Computed values

Calculations on Zr6CN3 (R3) (+0.75% uniaxial strain along [0001]) with PET-MAD-S 1.6 (machine-learned potential) yield a mean atomic volume of 14.8 A^3/atom.

Calculations on tetragonal PrScAgZn (P4mm) with WC yield a density of states N(E) averaged over approximately E$_F$ ± 0.2 eV of 3.052 states/eV per atom, a near-E$_F$ spin polarization of 74.88 % and a highest spin moment of any atom of 2.252 μB.

With PBE+D3(BJ), we obtain for In2Ga4AlP7 (Imm2) a directional harmonic mean hole mass ⟨1/m$_h$*⟩⁻¹ of 0.250 m_0.

Calculations on La2CoNi (R3m) (at 4 GPa) with PBE yield an a of 3.978 Å, a c of 20.42 Å, a mass density of 7.040 g/cm³, a mean nearest-neighbour distance of 2.626 Å, a shortest Ni–neighbor distance in the first coordination shell of 2.297 Å and a maximum first-shell Ni–neighbour separation r$_{max}$ of 2.297 Å.

Calculations on Ti2Pd2AlP (R3m) with LDA yield a CBM effective mass of 0.69 m_0.

Calculations on monoclinic Al$_3$B$_4$N$_7$ (Cm) with HSE06@PBE yield a calculated E$_g$ of 4.11 eV.

With SevenNet-0 (machine-learned potential), we obtain for InCrCN (P4/mmm) a bulk modulus of 196 GPa.

Calculations on Ge2V2O5 (P-3m1) with LDA yield a density of states N(E) averaged over approximately E$_F$ ± 0.2 eV of 0.447 states/eV per atom, a near-E$_F$ spin polarization of 58.37 % and a highest spin moment of any atom of 1.050 μB.

With PW91, we obtain for CdZnS2 (P3m1) a CBM effective mass of 0.15 m_0.

Calculations on V4ZrN5 (R-3m) with LDA (remark: doubtful: it includes the strain energy of another functional's geometry) yield an enthalpy of formation of -1.49 eV atom⁻¹.

Calculations on tetragonal TiTaCo$_6$ (P4/mmm) (+3.6% [100] uniaxial strain) with PBE yield a calculated E$_g$ of 0.00 eV.

With rev-vdW-DF2, we obtain for δ1-MoN a density of states N(E) averaged over approximately E$_F$ ± 0.2 eV of 0.555 states/eV per atom, an average Fermi velocity of 6.195 10⁵ m/s and a total-energy difference E − E_P63/mmc of 87.80 meV/atom.

Calculations on trigonal Al$_2$SeS (P3m1) ((0001) in-plane biaxial strain of +0.8%) with LDA yield an energy relative to the unstrained structure of 0.933 meV/atom and a mean in-plane normal stress in the tension-positive convention of 0.994 GPa.

Calculations on trigonal Zn$_5$HgS$_6$ (P3m1) with LAK yield a CBM effective mass of 0.27 m_0.

Calculations on Si4GeSn3 (R3m) (+1.6% biaxial strain in the (0001) plane, other dimensions held) with PET-MAD-S 1.6 (machine-learned potential) yield an energy relative to the unstrained structure of 5.420 meV/atom and a mean in-plane normal stress in the tension-positive convention of 2.061 GPa.

With PBEsol, we obtain for anatase-type SnO$_2$ (I4$_1$/amd) (remark: doubtful) a directional harmonic mean hole mass ⟨1/m$_h$*⟩⁻¹ of 3.296 m_0.